Simulation summary

tetragonal RhCr3V4 (#123) by r2SCAN -> bulk modulus 149 GPa
tetragonal ZnSO4 (#82) by r2SCAN -> bulk modulus 19 GPa
chervetite (V2Pb2O7) by r2SCAN -> bulk modulus 48 GPa
rhombohedral NiMn5P6O24 (#146) by r²SCAN+U -> bulk modulus 101 GPa
monoclinic RhY6Se3S2 (#12) by r2SCAN -> bulk modulus 80 GPa
Sc5Zn2Te (I4/mcm) by r2SCAN -> bulk modulus 72 GPa
Ca2TaMoO6 (P21/m) by r²SCAN+U -> bulk modulus 172 GPa
tetragonal Fe2BaP2 (#139) by r2SCAN -> bulk modulus 63 GPa